Simulation summary

1. orthorhombic Ti₂PtN (Cmcm), neutral N-site vacancy, N-rich conditions: DFT (r2SCAN) formation energy 4.11 eV
2. tetragonal Al₂TeSe₂ (I4₁md), neutral Al-site vacancy, Al-rich conditions: DFT (r2SCAN) formation energy 3.67 eV
3. tetragonal TiSn₂O₆ (P4̄2₁m), neutral O-site vacancy, O-rich conditions: DFT (r2SCAN) formation energy 4.40 eV
4. tetragonal MgCdSn₂P₄ (I4̄), neutral Cd-site vacancy, Cd-rich conditions: r2SCAN+rVV10 formation energy 3.46 eV
5. monoclinic LaSe₂ (P2₁/c), neutral La-site vacancy, La-rich conditions: r2SCAN+rVV10 formation energy 7.03 eV
6. β-InSe (P63/mmc), neutral In vacancy, In-rich: DFT (r2SCAN) formation energy 2.77 eV
7. zinc-blende AlSb, neutral Al-site vacancy, Al-rich conditions: r2SCAN+rVV10 formation energy 3.17 eV
8. tetragonal ZnBeTe₂ (I4̄2d), neutral Zn-site vacancy, Zn-rich conditions: DFT (r2SCAN) formation energy 2.74 eV
9. sulvanite-type Cu₃VTe₄, neutral Cu-site vacancy, Cu-rich conditions: DFT (r2SCAN) formation energy 0.83 eV
10. tetragonal Hf₄ZrN₄ (I4/m), neutral N-site vacancy, N-rich conditions: DFT (r2SCAN) formation energy 3.71 eV
11. monoclinic BiInS (C2/m), neutral S-site vacancy, S-rich conditions: r2SCAN+rVV10 formation energy 2.57 eV
12. In2GeSe (I41/amd), neutral Se vacancy, Se-rich: r2SCAN+rVV10 formation energy 1.41 eV
13. tetragonal Sr₃Cu₂Sc₂O₅S₂ (I4/mmm), neutral O-site vacancy, O-rich conditions: DFT (r2SCAN) formation energy 6.49 eV
14. cubic Ta₃Ga₂N (P4₁32), neutral N-site vacancy, N-rich conditions: DFT (r2SCAN) formation energy 2.65 eV
15. monoclinic Ca₂PtTiO₆ (P2₁/c), neutral O-site vacancy, O-rich conditions: DFT (r2SCAN) formation energy 2.77 eV
16. monoclinic ZrTa₃N₆ (P2₁/m), neutral N-site vacancy, N-rich conditions: DFT (r2SCAN) formation energy 2.75 eV
17. AlWO4 (C2/m), neutral O vacancy, O-rich: DFT (r2SCAN) formation energy 6.05 eV
18. orthorhombic ordered Mg₀.₈Cd₀.₂Se (Cmc2₁), neutral Se-site vacancy, Se-rich conditions: r2SCAN+rVV10 formation energy 3.23 eV
19. monoclinic RhSnS (P2₁/c), neutral Rh-site vacancy, Rh-rich conditions: DFT (r2SCAN) formation energy 2.86 eV
20. tetragonal Fe₄Ni₅ (I4/mmm), neutral Ni-site vacancy, Ni-rich conditions: DFT (r2SCAN) formation energy 1.68 eV
21. orthorhombic Mg₂InPN₄ (Pmn2₁), neutral N-site vacancy, N-rich conditions: DFT (r2SCAN) formation energy 3.40 eV
22. rhombohedral DyUN₂ (R3̄m), neutral N-site vacancy, N-rich conditions: DFT (r2SCAN) formation energy 4.64 eV
23. Ruddlesden–Popper Sr₄V₃O₁₀, neutral O-site vacancy, O-rich conditions: DFT (r2SCAN) formation energy 4.23 eV
24. monoclinic NaV₂O₄ (C2/c), neutral vanadium-site vacancy, V-rich conditions: r2SCAN+U formation energy 3.47 eV
25. orthorhombic CdAlSbTe (Pmm2), neutral Te-site vacancy, Te-rich conditions: r2SCAN+rVV10 formation energy 3.19 eV
26. Ba2BiSbO6 (R-3), neutral O vacancy, O-rich: DFT (r2SCAN) formation energy 3.68 eV
27. CuCd2AlSeS3 (Cm), neutral Cu vacancy, Cu-rich: DFT (r2SCAN) formation energy 0.74 eV
28. cubic ordered Ga₀.₇₅Al₀.₂₅P (P4̄3m), neutral Ga-site vacancy, Ga-rich conditions: DFT (r2SCAN) formation energy 4.94 eV
29. tetragonal Cu₂InBSe₄ (I4̄), neutral Se-site vacancy, Se-rich conditions: DFT (r2SCAN) formation energy 2.24 eV
30. trigonal ordered MoTe₁.₅Se₀.₅ (P3m1), neutral Mo-site vacancy, Mo-rich conditions: r2SCAN+rVV10 formation energy 4.02 eV
31. triclinic Sc₂V₃O₈ (P1̄), neutral vanadium-site vacancy, V-rich conditions: r2SCAN+U formation energy 4.09 eV
32. cubic LiPt₂ (Fd3̄m), neutral Pt-site vacancy, Pt-rich conditions: DFT (r2SCAN) formation energy 1.85 eV